DFT results

Mo at the coincidence interface of Cu(111) with N-terminated TiN(111), most stable site, one solute atom per 0.66 nm², matched at 4:3 surface cells, rotated by 30°, TiN strained by -2.4% and -2.4%
functional: r²SCAN
remark: an idealized interface, with no sites tried inside the TiN; the two sides sheared, so it depends on the coverage
shortest Mo–N interatomic distance involving the solute: 1.99 angstrom
shortest Mo–Cu interatomic distance involving the solute: 2.57 angstrom
Q_Bader(Mo solute): 1.28 e
on-site moment of the Mo solute by Hirshfeld population analysis: 0.00 μB
V_Voronoi of the Mo solute: 11.1 Å^3